RuMgLaRaO6 [I-4, no. 82]; r²SCAN; basal-plane hole effective mass: 5.0 m0; m*_h,∥c: 3.7 m0